Calculations on monoclinic ZnSr₂NAs (P2₁/m) with r²SCAN yield an energy of formation of -1.01 eV/atom.
With r²SCAN, we obtain for monoclinic Al₈Cd₂Sb₂AsP₅Se₂ (Pm) an energy of formation of -0.59 eV/atom.
Calculations on Y4AuCu2Zn (R-3m) with BLYP (remark: doubtful: it includes the strain energy of another functional's geometry) yield an energy of formation of -0.47 eV/atom.
With SevenNet-l3i5 (machine-learned potential), we obtain for SrNi2Ga2 (P4/nmm) an energy of formation of -0.41 eV/atom.
Calculations on triclinic Cu₂NiLa (P1̄) with LDA (remark: doubtful: it includes the strain energy of another functional's geometry) yield an energy of formation of -0.18 eV/atom.
With GGA-PBEsol, we obtain for monoclinic CuScBaTe₃ (P2₁/m) an energy of formation of -1.16 eV/atom.
With MS1, we obtain for BaLaAu4 (I-4m2) (remark: doubtful: it includes the strain energy of another functional's geometry) an energy of formation of -0.77 eV/atom.
Calculations on orthorhombic WMoRh₂O₁₀ (Pmm2) with r²SCAN yield an energy of formation of -1.46 eV/atom.
With GGA-PBEsol, we obtain for V5Al3 (I-4m2) an energy of formation of -0.15 eV/atom.
With r²SCAN+rVV10, we obtain for Sc2SeSTe (Cm) an energy of formation of -1.82 eV/atom.
With r²SCAN+SOC, we obtain for tetragonal Si₄CGe₃ (I4̄2m) (remark: doubtful: it includes the strain energy of another functional's geometry) an energy of formation of 0.10 eV/atom.
Calculations on orthorhombic NbTaCuSb₃ (I2₁2₁2₁) with PET-OMAD-S (machine-learned potential) yield an energy of formation of -0.18 eV/atom.
With r²SCAN+rVV10, we obtain for monoclinic Mo₃WS₃Te₅ (Pm) an energy of formation of -0.51 eV/atom.
Calculations on SrCl4 (P-1) with PBEsol+D3(BJ) (remark: doubtful: it includes the strain energy of another functional's geometry) yield an energy of formation of -1.65 eV/atom.
Calculations on monoclinic ZrHfS₂Se₂ (P2₁/m) with rVV10 yield an energy of formation of -1.50 eV/atom.
Calculations on monoclinic Zn₄LuY₃P₄O₄ (Pm) with r²SCAN yield an energy of formation of -2.10 eV/atom.